{"compound": "BH2OC(CH3)(CHC(CH3)(O))* → acac* + BH2* on Ni(111)", "system": "acac: acetylacetonate", "method": "harmonic transition-state theory on rev-vdW-DF2", "remark": "this method missed its lab check on barriers; a lower, chelated state may have been missed", "log10(k_1/s⁻¹), forward step, T = 200 °C": 4.7, "log10(k_1/s⁻¹), forward step, T = 300 °C": 6.2, "log10(k_1/s⁻¹), forward step, T = 400 °C": 7.3}
{"compound": "CH3-functionalized amorphous SiO2 (4.1 Si-CH3 per nm²)", "system": "one impact of a neutral 5 eV H atom, incident along the normal, aimed at a point 0.1 Å from the highest Si atom, on a line that passes 1.28 Å from H 1.7 Å above the top and 1.40 Å from C 0.8 Å above the top, slab at 0 K, at the moment of the greatest force on the projectile", "method": "RPBE on r2SCAN geometries", "remark": "not checked against measurements; one trajectory, not a mean; a learned potential made the glass", "relative potential energy (reference: substrate at rest, projectile far from the surface) [eV]": 4.17}
{"compound": "Si2H6 adsorbed on Si-terminated CoSi2(111) precovered with 3.4 (EtCp) per nm²", "system": "1.49 nm² cell", "method": "r2SCAN+rVV10//rev-vdW-DF2", "remark": "the same calculation in rev-vdW-DF2 missed its lab check on clean surfaces; the layer has a lower arrangement that the search missed", "adsorption energy, with more negative values meaning stronger binding [eV]": -0.36}
{"compound": "HCl dissociation (HCl* → Cl* + H*) on IrSi(011) (b < a < c), Si terminated, at a F precoverage of 12.7 per nm²", "system": "simulation cell of 1.57 nm² in the surface plane", "method": "optB88-vdW//rev-vdW-DF2", "remark": "the same calculation in rev-vdW-DF2 missed its lab check on clean surfaces' barriers; the surface itself rearranges; the layer rearranges into a lower form than its reference; the layer has a lower arrangement that the search missed; counts from the reactant's rearranged layer; the search may have missed a lower arrangement of the layer; may include a further rebuilding of the surface; the layer is metastable; only an estimate, as no saddle converged", "activation energy (E_a) relative to the adsorbed reactant state [eV]": 0.18}
{"compound": "Si-terminated TaSi2(10-12) surface with one Si atom at 1.9 Å depth replaced by H", "system": "H against the vacancy wall, formation of the vacancy counted", "method": "rev-vdW-DF2", "remark": "metastable, as a structure with a displaced host atom lies over 1 eV lower", "Δz of H from the topmost clean-surface atoms (positive outward) [Å]": -1.23, "displacement Δr of H from its nominal lattice site [Å]": 1.08, "nearest H–Si separation [Å]": 1.68, "nearest H–Ta separation [Å]": 1.98, "net charge on hydrogen (Bader partitioning) [e]": -0.53, "largest atomic displacement in the host lattice [Å]": 0.63}
{"compound": "TiAl3", "space_group": "I4/mmm", "system": "tI8 D0₂₂, stretched along [100] under uniaxial stress", "method": "r²SCAN", "volume change at 1% tensile strain [%]": 0.5, "volume change at 2.5% tensile strain [%]": 1.2, "volume change at 5% tensile strain [%]": 2.5, "volume change at 7.5% tensile strain [%]": 4.0, "volume change at 10% tensile strain [%]": 5.5, "volume change at 12.5% tensile strain [%]": 6.6}
{"compound": "Si0.5Ge0.5(100)-(2×1), with one Cl on each dimer atom", "system": "Al atom (in C4H10Al; bonded to 2 C, and to Cl of the surface) of reacted AlEt3 (split into C4H10AlCl (with Cl from the slab, with no bond to the surface) and C2H5 (on Si)), coverage 0.82 per nm²", "method": "r2SCAN ΔSCF on r2SCAN+rVV10 geometries", "remark": "not checked against measurements; one random arrangement of the alloy; other products may be lower", "Al 2p3/2 binding energy shift with respect to Al bound to 3 C in gas-phase triethylaluminum [eV]": -0.41, "initial-state part of the Al 2p3/2 shift (relative to Al bonded to 3 C in gaseous AlEt3) [eV]": 0.92, "final-state (screening) part of the Al 2p3/2 shift (relative to Al bonded to 3 C in gaseous AlEt3) [eV]": -1.33}
{"compound": "manganese substituted for silicon at the (011) twin boundary in MnP-structured NiSi", "system": "1.51 solutes per nm² of boundary", "method": "r²SCAN", "remark": "the solute's site lies off the boundary plane", "nearest-neighbour Mn–Ni spacing (minimum) [Å]": 2.42, "nearest-neighbour Mn–Si spacing (minimum) [Å]": 2.66, "Mn solute Bader net charge [e]": 0.80, "dilation normal to the GB plane relative to the clean GB [Å]": 0.04, "m_Mn, magnetic moment of the Mn solute [Bohr magnetons]": 3.96}
{"compound": "H interstitial close to the Ge(001)/HfO2 interface", "system": "0.2 Å into the amorphous HfO2 from interface 1, the upper (001) face of Ge against HfO2, bonded to 1 O at charge +1, bonded to 1 O at charge -1", "method": "r²SCAN", "remark": "one site in one model; one charge is only metastable; includes a wider rearrangement of the stack; the H stays a proton, with its electrons on the stack's own atoms; not converged with the cell's size; the same calculation in HSE06 missed its lab check", "+1/0 trap level above the germanium valence band edge [eV]": 0.65, "+1/-1 trap level above the germanium valence band edge [eV]": 0.45}
{"compound": "monoclinic HfO2", "space_group": "P21/c", "system": "W on Hf's site next to Zr on Hf's site, charge +1, spin 1/2, about C1 symmetry, nucleus: Hf with 7 O at 2.04 to 2.23 Å, 3.42 Å from the atom with the most spin", "method": "r2SCAN on HSE06 geometries", "integrated spin magnetization in the atom's Voronoi volume [electrons]": 0.007}
{"compound": "shorted capacitor of polar (Pca21) Hf0.5Zr0.5O2 (001) on Ti-ended TiN(111) and under Ir(111)", "system": "8 cation planes thick, ordered alloy, rock-salt TiN and fcc Ir strained to fit the film, abrupt single-domain model, polarization counted from cubic fluorite, at the bottom electrode", "method": "RPBE on r2SCAN+rVV10 geometries", "remark": "the same calculation in r2SCAN+rVV10 missed its lab check; the top electrode is strained by up to 6.9%; includes any change in the interface's bonding", "change in electron Schottky barrier height on polarization reversal (P away from minus toward the electrode) [eV]": 0.62}
{"compound": "CH3CH2CH2CH2 adsorbed on Al/Cu-terminated η2-CuAl(001) (axes b < c < a)", "method": "optB88-vdW//rev-vdW-DF2", "remark": "the same calculation in rev-vdW-DF2 missed its lab check", "E_f (vs. CH4(g), H2(g)) [eV]": 1.63}